Calculated properties

Task: estimate the DFT-r2SCAN result for La2Mg16Al (R3m).
Answer: crystal density 2.50 g/cm³, formation energy with respect to competing phases 19 meV per atom, cohesion energy 2.14 eV per atom and density of states at the Fermi energy 0.29 per eV per atom

Q: What does DFT-r2SCAN give for cubic AlReMo2 (Fm-3m, cubic)?
A: The crystal density is 11.19 g/cm³, the formation energy with respect to competing phases is 220 meV per atom, the cohesion energy is 5.59 eV per atom and the density of states at the Fermi energy is 0.74 per eV per atom.

Q: What does r²SCAN+D4 give for CdI2-type silicon disulfide?
A: The crystal density is 2.78 g/cm³ and the formation energy with respect to competing phases is 103 meV per atom.
In the lab, SiS2 (orthorhombic, Ibam) shows a density of 2.04 g/cm³.

Q: What does r²SCAN+rVV10 give for orthorhombic NdCs2Cl5 (Pnma, orthorhombic)?
A: The crystal density is 3.55 g/cm³ and the formation energy with respect to competing phases is 31 meV per atom.

Task: estimate the DFT-r2SCAN result for cubic strontium manganite.
Answer: crystal density 5.81 g/cm³, formation energy with respect to competing phases 38 meV per atom and cohesion energy 5.30 eV per atom

Task: estimate the DFT-r2SCAN result for orthorhombic Nb2AgSe4 (Cmcm, orthorhombic).
Answer: crystal density 6.29 g/cm³, formation energy with respect to competing phases 19 meV per atom and cohesion energy 4.54 eV per atom

Task: estimate the DFT-r2SCAN result for W2Ru5SiB2 (P4/mbm).
Answer: crystal density 12.64 g/cm³, formation energy with respect to competing phases -89 meV per atom, cohesion energy 6.85 eV per atom and density of states at the Fermi energy 0.37 per eV per atom

Task: estimate the DFT-r2SCAN result for rhombohedral Be3Cs11Ge4F13 (R3, rhombohedral).
Answer: crystal density 4.14 g/cm³, formation energy with respect to competing phases 51 meV per atom and cohesion energy 3.93 eV per atom

Q: What does DFT-r2SCAN give for ZnAl2SiN4 (Pmn21)?
A: The crystal density is 4.08 g/cm³, the formation energy with respect to competing phases is -6 meV per atom and the cohesion energy is 5.36 eV per atom.

Task: estimate the DFT-r2SCAN result for Ba15Sc16Ir4O45 (P1).
Answer: crystal density 6.26 g/cm³, formation energy with respect to competing phases 49 meV per atom and cohesion energy 6.28 eV per atom

Q: What does DFT-r2SCAN give for tetragonal Tb2Ba3O6 (P42/mnm, tetragonal)?
A: The crystal density is 6.59 g/cm³ and the formation energy with respect to competing phases is 50 meV per atom.

Q: What does DFT-r2SCAN give for hexagonal Os6Ru45Re2Ta2Ca (P-6m2, hexagonal)?
A: The crystal density is 13.81 g/cm³, the formation energy with respect to competing phases is 54 meV per atom, the cohesion energy is 6.52 eV per atom and the density of states at the Fermi energy is 0.87 per eV per atom.

Q: What does DFT-r2SCAN give for tetragonal RuSmGe (I4/mmm, tetragonal)?
A: The crystal density is 8.67 g/cm³, the formation energy with respect to competing phases is -63 meV per atom and the density of states at the Fermi energy is 0.35 per eV per atom.

Task: estimate the DFT-r2SCAN result for cubic beryllium oxide (BeO) (F-43m, cubic) (no spin).
Answer: crystal density 3.04 g/cm³ and cohesion energy 6.29 eV per atom
When BeO (P63mc) is measured, the density is 2.9 g/cm³ (293 K) and the cohesive energy is 281 kcal/mol.

Q: What does DFT-r2SCAN give for hexagonal Sc2SbSe (P63/mmc, hexagonal)?
A: The crystal density is 5.27 g/cm³, the formation energy with respect to competing phases is 17 meV per atom, the cohesion energy is 4.76 eV per atom and the density of states at the Fermi energy is 0.64 per eV per atom.

Task: estimate the DFT-r2SCAN result for orthorhombic Al2TiGe (Cmcm, orthorhombic).
Answer: crystal density 4.52 g/cm³, formation energy with respect to competing phases 161 meV per atom, cohesion energy 4.18 eV per atom and density of states at the Fermi energy 0.57 per eV per atom

Task: estimate the r²SCAN+rVV10 result for rhombohedral YCsTe2 (R-3m, rhombohedral).
Answer: crystal density 5.09 g/cm³, formation energy with respect to competing phases -88 meV per atom and cohesion energy 4.20 eV per atom

Task: estimate the DFT-r2SCAN result for pyrite-type silica.
Answer: crystal density 4.55 g/cm³, formation energy with respect to competing phases 546 meV per atom and cohesion energy 5.90 eV per atom
Measurements on SiO2 (amorphous, silica glass) find a density of 2.21 g/cm³. Measurements on SiO2 (phase not stated) find a cohesive energy of 433 kcal/mol.

Task: estimate the DFT-r2SCAN result for orthorhombic NiY2Ge3 (Fddd, orthorhombic).
Answer: crystal density 6.41 g/cm³, formation energy with respect to competing phases -2 meV per atom, cohesion energy 4.91 eV per atom and density of states at the Fermi energy 0.41 per eV per atom

Task: estimate the r²SCAN+rVV10 result for rhombohedral Ta7TeS13 (R3, rhombohedral).
Answer: crystal density 7.02 g/cm³, formation energy with respect to competing phases 40 meV per atom, cohesion energy 5.95 eV per atom and density of states at the Fermi energy 0.55 per eV per atom

Q: What does r²SCAN+rVV10 give for monoclinic ReCuNaCl6 (P21, monoclinic)?
A: The crystal density is 3.91 g/cm³, the formation energy with respect to competing phases is 35 meV per atom and the cohesion energy is 3.47 eV per atom.

Q: What does r²SCAN+rVV10 give for KPdTe (P4/nmm)?
A: The crystal density is 5.47 g/cm³, the formation energy with respect to competing phases is 147 meV per atom, the cohesion energy is 3.26 eV per atom and the density of states at the Fermi energy is 0.80 per eV per atom.

Task: estimate the DFT-r2SCAN result for MnAl2B (Pmmm).
Answer: crystal density 4.21 g/cm³, formation energy with respect to competing phases 49 meV per atom, cohesion energy 4.35 eV per atom and density of states at the Fermi energy 0.40 per eV per atom

Q: What does r²SCAN+rVV10 give for tetragonal Tc3ReTl2O16 (I-4, tetragonal)?
A: The crystal density is 5.79 g/cm³, the formation energy with respect to competing phases is 31 meV per atom and the cohesion energy is 4.95 eV per atom.